DFT results

We ran DFT-r2SCAN on LaY3Si4 in Cm, #8 and found that its elastic Debye temperature is 408.3 K. We ran DFT-r2SCAN on Ra2SrPo3 in P-3m1, #164 and found that its elastic Debye temperature is 139.2 K. When Cs2ZrCl4Br2 in C2/m, #12 is calculated with DFT-PBEsol, the elastic Debye temperature is 125.2 K. We ran DFT-PBEsol on Mg3Au2Zn2 in Cmmm, #65 and found that its elastic Debye temperature is 254.9 K. We ran DFT (LDA) on Cd2PbGeP4 in I-4, #82 and found that its elastic Debye temperature is 280.4 K. We ran DFT-PBEsol on Sr4BiTe2Br in I4/mmm, #139 and found that its elastic Debye temperature is 192.9 K. We ran DFT-PBEsol on HfTiMo2N4 in C2/m, #12 and found that its elastic Debye temperature is 688.8 K. We ran EAM (force field) on CoAg3Ti4 in C222, #21 and found that its elastic Debye temperature is 286.4 K. When Mg2LaY2 in Cmcm, #63 is calculated with DFT-PBEsol, the elastic Debye temperature is 242.3 K. When TaVGa in Imma, #74 is calculated with DFT-r2SCAN, the elastic Debye temperature is 426.5 K. When Y4SeS7 in P1, #1 is calculated with DFT-HSE06, the elastic Debye temperature is 329.8 K. We ran DFT-PBEsol on ScTi2N3 in Immm, #71 and found that its elastic Debye temperature is 932.7 K. We ran DFT-PBEsol on MoPAs in C2/m and found that its elastic Debye temperature is 520.5 K. When Ag2AlGaS4 in I-4, #82 is calculated with DFT (LDA), the elastic Debye temperature is 275.7 K. We ran DFT-r2SCAN on TaAg3Pt in Cm, #8 and found that its elastic Debye temperature is 260.4 K. We ran DFT-PBEsol on Y6Bi5Te in C2/m, #12 and found that its elastic Debye temperature is 224.9 K. We ran DFT-r2SCAN on Cu2In2SeS3 in C2, #5 and found that its elastic Debye temperature is 272.8 K. When AlNb2W5 in Pm, #6 is calculated with MACE-MPA-0 (machine-learned potential), the elastic Debye temperature is 332.8 K. When CdHgZn3Te5 in R3m is calculated with DFT-PBEsol, the elastic Debye temperature is 184.8 K. When ZrNbSb in Pnma is calculated with DFT-PBEsol, the elastic Debye temperature is 348.5 K. When Rb2Ga2As2O in C2/m, #12 is calculated with MACE-MPA-0+D3(BJ) (machine-learned potential), the elastic Debye temperature is 232.4 K. We ran PET-OMAD-S (machine-learned potential) on Au2CuAgGe8P8 in P2, #3 and found that its elastic Debye temperature is 231.8 K. We ran DFT-PBEsol on Ir5Al6 in Immm, #71 and found that its elastic Debye temperature is 417.0 K. When NaLiZnO2 in C2/m, #12 is calculated with DFT-PBEsol, the elastic Debye temperature is 413.2 K. When Y2PtIn in P4/mmm, #123 is calculated with DFT-PBEsol, the elastic Debye temperature is 222.2 K. We ran DFT-PBEsol on magnesium metagermanate in Cm, #8 and found that its elastic Debye temperature is 539.9 K. When Mg4HgSeTe4 in Imm2, #44 is calculated with DFT-PBEsol, the elastic Debye temperature is 172.3 K and the hole mass (harmonic mean over directions) is 0.339 m_e. We ran DFT-PBEsol on BaPb2SrO4 in Cmmm, #65 and found that its elastic Debye temperature is 295.0 K. When SnTiS2Te2 in Imm2, #44 is calculated with PET-MAD-S 1.6 (machine-learned potential), the elastic Debye temperature is 184.8 K. When Hf3SiO8 in Immm, #71 is calculated with DFT-PBEsol, the elastic Debye temperature is 528.2 K. When CaZn2AlSn in F222, #22 is calculated with MACE-MPA-0 (machine-learned potential), the elastic Debye temperature is 282.9 K. We ran PET-OMat-S (machine-learned potential) on SrLaNSe in Pca21, #29 and found that its elastic Debye temperature is 232.8 K.